Simulation summary

When an Al atom (in C2H6Al; bonded to 2 C, and to 2 O of the surface) of the adsorbed product of the step O-H* + AlMe3 → O-AlMe2* + CH4 on α-Al2O3 (0001) (hydroxylated, bridging OH: 15.3 nm⁻²) (surface coverage 0.73 nm⁻²) is calculated with PBEsol ΔSCF on r2SCAN+rVV10 geometries (remark: its lab check passed, but had no case like this; its calibration, in a metal, may not carry over; the product may have lower forms), the Al 2p3/2 core ionization energy (relative to the vacuum level of the surface with no adsorbate, calibrated using one experimental peak) is 76.74 eV.